Calculated properties

(0001)-oriented α-Al2O3 with its surface hydroxylated to 15.3 bridging OH per nm², Al atom (in C4H10AlO; bonded to O and C, and to 3 O of the surface) of the adsorbed product of the step O-H* + AlMe2(OiPr) → O-AlMe(OiPr)* + CH4, coverage 0.73 per nm² by HSE06 ΔSCF on r2SCAN+rVV10 geometries (remark: its lab check passed, but had no case like this; the product may have lower forms) → Al 2p3/2 binding energy shift relative to the substrate peak 0.05 eV